Computed values

With DFT-r2SCAN, we obtain for a neutral missing P atom in trigonal La3P2S [P-3m1, no. 164] (54-atom supercell) a density of states within about 0.4 eV of the Fermi level of 0.374 states/eV per atom. Calculations on an As-on-Se substitution in trigonal Ge2SSe [P3m1, no. 156] (1 of 9 replaced) with r2SCAN+rVV10 yield a density of states within about 0.4 eV of the Fermi level of 0.082 states/eV per atom. With vdW-DF-cx, we obtain for rhombohedral Sr2La2MgIn3 [R3m, no. 160] a density of states within about 0.4 eV of the Fermi level of 0.769 states/eV per atom. Calculations on a Mg-on-Ti substitution in C54 TiSi2 (12.5% Mg substitution) with DFT-r2SCAN yield a density of states within about 0.4 eV of the Fermi level of 0.343 states/eV per atom. Calculations on tetragonal FeNi6Ge [P4/mmm, no. 123] with DFT-PBEsol yield a density of states within about 0.4 eV of the Fermi level of 0.808 states/eV per atom, a spin polarisation near the Fermi level of -32.16 % and a largest spin moment on one atom of 2.908 μB. Calculations on a C-on-O substitution in magnetite (Fe3O4) [Fd-3m, no. 227] (1 of 16 replaced) with DFT-r2SCAN yield a density of states within about 0.4 eV of the Fermi level of 0.422 states/eV per atom, a spin polarisation near the Fermi level of -98.25 %, a net spin moment of the cell of 52 μB and a largest spin moment on one atom of 3.985 μB. Calculations on a neutral missing Zn atom in tetragonal Y3AuZn2 [P4/mmm, no. 123] (24-atom supercell) with DFT-PBEsol yield a density of states within about 0.4 eV of the Fermi level of 0.838 states/eV per atom. With BEEF-vdW, we obtain for tetragonal DyTi2Ga4 [I4/mmm, no. 139] a density of states within about 0.4 eV of the Fermi level of 1.277 states/eV per atom, a spin polarisation near the Fermi level of -34.06 % and a largest spin moment on one atom of 4.577 μB. With HSE03, we obtain for a Se-on-Te substitution in monoclinic Nb5Te [C2/m, no. 12] (1 of 4 replaced) a density of states within about 0.4 eV of the Fermi level of 0.596 states/eV per atom. Calculations on a Fe-on-Pt substitution in CaF2-type PtAl2 (1 of 16 replaced) with r2SCAN+rVV10 yield a density of states within about 0.4 eV of the Fermi level of 0.387 states/eV per atom, a spin polarisation near the Fermi level of -4.06 % and a largest spin moment on one atom of 2.063 μB. Calculations on a Sr-on-Yb substitution in MgZn2-type YbOs2 (1 of 12 replaced) with optB86b-vdW yield a density of states within about 0.4 eV of the Fermi level of 0.987 states/eV per atom. Calculations on a P-on-Se substitution in tetragonal Cu2PdGeSe4 [I-42m, no. 121] (1 of 16 replaced) with DFT-r2SCAN yield a density of states within about 0.4 eV of the Fermi level of 0.532 states/eV per atom. Calculations on Cr [Im-3m] with DFT-PBEsol yield a density of states within about 0.4 eV of the Fermi level of 0.781 states/eV per atom. Calculations on a La-on-Y substitution in orthorhombic Y2PdGa7 [C222, no. 21] (1 of 6 replaced) with DFT-r2SCAN yield a density of states within about 0.4 eV of the Fermi level of 0.293 states/eV per atom. Calculations on neutral interstitial N in cubic Ti4P3 [I-43d, no. 220] (28-atom supercell) with BLYP yield a density of states within about 0.4 eV of the Fermi level of 0.688 states/eV per atom. Calculations on a neutral missing Mo atom (site 3 of 5) in tetragonal WMo14Al [P4/mmm, no. 123] (32-atom supercell) with v2-sregTM yield a density of states within about 0.4 eV of the Fermi level of 0.721 states/eV per atom.